formula; symmetry; case; theory; remark; result
tetragonal hafnium silicate; No. 141; Ge substitutional on Si; DD-RSH-CAM; this charge state isn't settled; "nearest-neighbour distance d_NN of Ge (neighbour: O), charge +1 1.68 Å; germanium displacement from the lattice site in the +1 charge state 0.20 Å; nearest-neighbour distance d_NN of Ge (neighbour: O), charge 0 1.71 Å; germanium displacement from the lattice site in the 0 charge state 0.00 Å; nearest-neighbour distance d_NN of Ge (neighbour: O), charge -2 1.90 Å; germanium displacement from the lattice site in the -2 charge state 0.45 Å"
α-quartz silica; No. 154; H–As complex (H_{i}–As_{Si}), charge state 0; r²SCAN; -; "q_Bader(Si) for one atom 3.3 Å from the defect center 3.22 e; q_Bader(O) for one atom 3.4 Å from the defect center -1.61 e; q_Bader(O) for one atom 3.5 Å from the defect center -1.61 e; q_Bader(O) for one atom 3.7 Å from the defect center -1.62 e; q_Bader(O) for one atom 3.8 Å from the defect center -1.62 e; q_Bader(O) for one atom 4.2 Å from the defect center -1.62 e"
diamond-cubic germanium; No. 227; Zn at an interstitial site, M_tot = 0 μ_B at q = +2, M_tot = 1 μ_B at q = +1; HISS; this method missed its lab check; "double donor level (2+/+) above E_v 0.24 eV; double donor level (2+/+) below E_c 0.82 eV"
ferroelectric orthorhombic (Pca2_1) Hf0.5Zr0.5O2(001) sandwiched between short-circuited Co-terminated CoSi2(001) electrodes; -; 8 cation planes thick, ordered alloy, fluorite-type CoSi2 strained to fit the film, abrupt single-domain model, polarization counted from cubic fluorite, polarized from bottom to top, with one O vacancy in the outermost layer at the bottom interface, one per 53 Å², neutral cell, planes counted from the interface that the polarization points away from; r2SCAN+rVV10; "not checked against measurements; the electrode is strained by up to 5.1%"; "N(E_F) in cation plane 7 0.0071 per eV per cation; N(E_F) in cation plane 8 0.12 per eV per cation"
CaNiN; P42/mmc; r2SCAN structure; LAK; -; "G/A (ballistic) across (001) 0.0640 ×10¹⁵ S/m²; G/A (ballistic) across (100) 0.606 ×10¹⁵ S/m²; G/A (ballistic) across (110) 0.741 ×10¹⁵ S/m²; G/A (ballistic) across (101) 0.544 ×10¹⁵ S/m²; G/A (ballistic) across (111) 0.699 ×10¹⁵ S/m²"
otherwise hydrogen-terminated Si(110) surface; -; band of the bend of SiH bonded to three Si (2 modes per cell) at the reacting site after the step SiH2CH3* → SiH* + CH4(g) (at two bonded surface atoms (Si-SiH2CH3 and Si-H)), simulation cell of 1.3 nm²; PBEsol; "not checked against measurements; the product may have lower forms; rough, from few k-points"; I_IR per cell (in-plane, x + y) 310 km/mol
low-density amorphous InGaZnO4 (4.75 g/cm³); -; Zn atom (bonded to 3 O at 1.84 to 2.00 Å), defect-free, melt-quenched sample 7; r²SCAN; "such values missed their lab check; a learned potential made the glass"; "⁶⁷Zn quadrupole coupling C_Q (eQV_zz/h) 50.1 MHz; EFG asymmetry parameter η 0.63"
Ir(111) with adsorbed (CH3)3CNH2; -; -; detailed balance with unit sticking on r2SCAN+rVV10//rev-vdW-DF2; the same calculation in rev-vdW-DF2 missed its lab check on binding energies; "log10(k_des/s⁻¹) at 200 °C -1.1; log10(k_des/s⁻¹) at 300 °C 2.1; log10(k_des/s⁻¹) at 400 °C 4.4"